Simulation summary

Crystal, Symmetry, System, Functional, Remark, Conduction band minimum below the vacuum level [eV], experiment
Ga3As2Sb, P3m1, "(11-20) surface, 4.1 Å film", HSE06, -, 3.5, -
(010) Na2Te surface, "Pnma, no. 62", 7.2 Å thick film, PBE, -, 2.9, -
Sr2Cl2BrI, R3m, "(11-20) surface, 4.8 Å film", PBE, -, 2.3, -
PbSnSTe, R3m, "(11-20) surface, 8.6 Å film", r2SCAN+rVV10, -, 3.6, -
(001) GaCsS2-mC16 surface, -, 16.6 Å thick film, r2SCAN, -, 2.4, -
(110) chalcopyrite InCuS2 surface, "I-42d, no. 122", 7.9 Å thick film, PBEsol+D3, -, 4.5, "InCuS2 (chalcopyrite, I-42d): electron affinity = 4.04 eV"
B2CSe, "R3m, no. 160", "free-standing 2D crystal, 1L nanosheet", HSE06@PBE, doubtful, 3.2, -
Sn3PbO4, -, sheet, PBEsol, doubtful, 2.7, -
1T-HfSe2, P-3m1, "sheet, 4 layers", LDA, -, 5.4, -
W2Mo2S5Se3, Cm, "sheet, 2 layers", HSE06@PBE, doubtful, 3.5, -
WSTe, "R3m, no. 160", "free-standing 2D crystal, 1L nanosheet", rVV10, doubtful, 3.1, -
SnSi2Ge3, P3m1, "(11-20) surface, 8.2 Å film, hydrogen-capped", PBE, -, 3.5, -